Calculated properties

At the one-shot HSE06 on r2SCAN+rVV10 orbitals and geometries level, a free-standing (111) film of 5 cation layers cut from cubic (Fm-3m) ZrO2 (with 2 H2O taken up on each face per 45 Å² cell) (remark: not checked against measurements; the film left that phase as it relaxed, and what it became depends on the search; sensitive to the arrangement of H; the k-mesh can miss a band edge) shows an ionisation energy (mean of both faces) of 7.71 eV and an electron affinity (mean of both faces) of 1.72 eV.